Calculated properties

Cl2 F4 K2 Pd1 (I4/mmm, tetragonal) | r2SCAN | nearest neighbours (Pd–F) 1.93 Å | nearest neighbours (Pd–Cl) 2.30 Å | nearest neighbours (K–F) 3.08 Å